Relaxed structures from a DFT study of the etch step (*N)3SiF + HF(g) → (*N)2SiF2 + *NH (HF breaking the Si-N back bond) on amorphous Si3N4 with 4.3 NH2 and 4.3 NH per nm²

They can include metastable forms, forms that only their symmetry keeps from distorting, and reference structures, such as a clean host or a free molecule. Many lattices were held, and may come from another functional. Learned potentials proposed many of the starting structures, and made any amorphous part.

A slab (2 F, 27 H, 45 N and 31 Si atoms), relaxed in r2SCAN+rVV10 with the first 39 atoms held:
105
Lattice="10.7284 0 0 0.5929 10.8538 0 0 0 22.5" pbc="T T F"
H 2.188 4.547 6
H 5.754 2.33 6.18
H 10.494 4.261 6.169
H 3.997 7.335 6.398
H 6.981 8.052 6.418
H 3.483 2.948 6.589
H 6.258 10.457 6.727
H 5.228 4.859 6.786
Si 1.007 4.577 6.898
H 1.956 8.568 7.009
H 10.335 1.802 7.179
N 3.734 6.919 7.282
Si 5.192 1.868 7.478
N 3.711 2.662 7.536
N 8.811 6.255 7.483
H 2.967 10.382 7.474
N 5.474 0.144 7.553
H 8.732 0.884 7.606
H 11.187 8.916 7.608
N 0.959 6.191 7.706
Si 7.428 7.49 7.714
N 8.138 0.096 7.828
Si 4.791 5.75 7.882
Si 2.231 7.385 7.867
N 10.335 8.554 8.019
N 1.193 3.546 8.275
Si 10.277 6.88 8.401
N 3.258 10.443 8.433
Si 10.619 2.415 8.501
N 6.178 6.616 8.522
Si 6.697 0.455 8.707
N 6.376 2.136 8.839
Si 2.889 3.427 8.774
Si 9.291 9.658 8.783
Si 8.696 4.95 8.914
N 7.897 8.588 8.904
N 9.094 3.269 8.985
N 3.942 4.813 9.137
N 2.371 7.853 9.543
Si 2.265 0.796 9.612
N 0.544 1.139 9.556
Si 3.481 9.261 9.635
Si 7.492 3.038 9.834
N 9.806 5.951 9.789
N 7.269 4.743 9.881
N 3.076 2.264 9.998
N 4.979 8.644 10.015
Si 6.638 8.92 10.037
Si 6.426 6.207 10.22
N 7.101 10.536 10.338
N 9.644 10.54 10.306
Si 3.924 5.095 10.821
N 3.417 10.565 10.808
Si 10.536 0.253 10.884
Si 1.958 7.072 11.111
N 7.022 7.603 11.096
N 5.007 6.284 11.235
N 2.297 5.339 11.286
N 7.794 2.488 11.471
Si 10 5.762 11.464
Si 8.423 10.345 11.501
Si 3.664 2.45 11.615
N 4.647 3.791 11.594
Si 4.719 7.939 11.626
N 0.962 9.67 11.6
N 11.098 7.054 11.752
N 10.493 4.116 11.869
N 3.04 7.991 12.143
N 4.733 1.262 12.234
Si 9.438 2.736 12.234
N 10.507 1.347 12.256
Si 1.439 4.246 12.345
N 8.946 8.88 12.35
Si 4.373 10.698 12.257
Si 10.622 8.574 12.42
H 5.082 4.036 12.48
N 8.675 6.027 12.483
Si 6.435 1.79 12.563
N 2.228 2.716 12.576
Si 7.895 7.525 12.558
N 5.276 9.279 12.606
Si 2.132 9.35 12.838
N 7.394 0.411 12.888
Si 1.299 1.396 13.219
N 2.936 10.82 13.312
H 8.562 5.49 13.352
H 5.503 9.058 13.57
H 7.835 10.677 13.697
F 1.417 4.911 13.809
N 6.181 2.824 13.884
N 0.848 8.801 13.871
N 9.075 2.897 13.995
N 7.039 7.541 14.051
H 6.72 3.634 14.21
H 8.472 2.123 14.282
H 5.308 2.727 14.381
H 8.583 3.819 14.373
H 9.986 2.739 14.485
H 7.092 6.636 14.527
H 0.956 8.073 14.566
H 7.307 8.262 14.709
N 0.821 1.865 14.822
F 7.814 4.87 14.79
H 1.531 2.395 15.315
H 0.531 1.09 15.409
